At the HSE06 on r2SCAN geometries level, an O atom (bonded to 3 In; 3.94 Å from the defect) at an O vacancy (charge 0; the missing O was bonded to 4 In; nearest metals In at 1.7 Å, In at 1.9 Å, In at 2.4 Å, In at 2.7 Å and In at 3.6 Å) in amorphous indium gallium zinc oxide with an atomic ratio of In:Ga:Zn = 2:1:1 (remark: such values missed their lab check; a learned potential made the glass) shows a ¹⁷O C_Q of -5.50 MHz. According to rev-vdW-DF2, CH2C(C)N/MoSi2(10-11) (hexagonal phase, Si termination) has an internal C-N bond length of the adsorbate of 1.36 angstrom. According to RPBE//rev-vdW-DF2, Ti(N(CH3)2)2Cp adsorbed on Si-terminated C49-TiSi2(021) (axes a < c < b) (remark: the same calculation in rev-vdW-DF2 missed its lab check; some starts fell apart, so it may be short-lived) has a formation energy w.r.t. Ti(s) + CH4(g) + NH3(g) + H2(g) of 9.80 eV. At the HSE06 level, Al at the Si position (Al_Si) in low quartz (SiO2) (charge 0, spin 1/2, about C1 symmetry, nucleus: O with 1 Si at 1.67 Å and 1 Al at 1.83 Å, with the most spin) (remark: HSE06, which gave the structure, may spread the hole too far) shows a ¹⁷O A-tensor eigenvalue of smallest magnitude of 65.7 MHz, a principal component of A(¹⁷O) with the second-largest magnitude of 66.2 MHz, an oxygen-17 hyperfine interaction tensor eigenvalue farthest from zero of -262 MHz and a core contribution to the ¹⁷O Fermi contact term of 91.3 MHz. According to rev-vdW-DF2, CH3NH2 adsorbed on Si-terminated PtSi(011) (axes b < a < c) has a ΔZPE_ads of 0.1 eV, a net adsorbate charge (Bader partitioning of the electron density) of 0.02 e, a work-function difference between the surface with and without the adsorbate, one adsorbate per 1.58 nm² of -0.87 eV and a highest adsorbate normal-mode frequency (harmonic approximation) of 3341 cm-1. According to harmonic transition-state theory on rev-vdW-DF2, bond scission in SiHI* yielding SiI* + H* on Si-terminated TiSi(210) (axes chosen so that b < c < a) (remark: this method missed its lab check on barriers) has a decadic logarithm of the forward rate coefficient in s⁻¹ at 200 °C of 9.4, a decadic logarithm of the forward rate coefficient in s⁻¹ at 300 °C of 10.1, a decadic logarithm of the forward rate coefficient in s⁻¹ at 400 °C of 10.7 and a log10 of the reverse rate coefficient in s⁻¹ per surface site at 300 °C, for unit coverages of the reacting species of 12.0. At the r2SCAN+rVV10//PBE0-D3(BJ) level, the gas-phase reaction Al(N(CH3)2)2(CH3) → Al(N(CH3)2)(CH3) + N(CH3)2 (remark: not checked against measurements) shows a ΔH_rxn at 298 K of 351.7 kJ/mol. According to r2SCAN, an O atom (bonded to 2 In and 1 Zn; 1.68 Å from the defect) at interstitial H (charge -1; as a hydroxyl; nearest metals Ga at 2.5 Å, In at 2.6 Å, Zn at 2.8 Å, In at 3.0 Å and In at 3.1 Å) in underdense amorphous InGaZnO4 of density 5.24 g/cm³ (remark: such values missed their lab check; a learned potential made the glass; metals trap two of the electrons, and in HSE06 such forms are almost never as stable as charge +1) has a ¹⁷O C_Q of 3.33 MHz and an electric-field-gradient (EFG) asymmetry η of 0.67.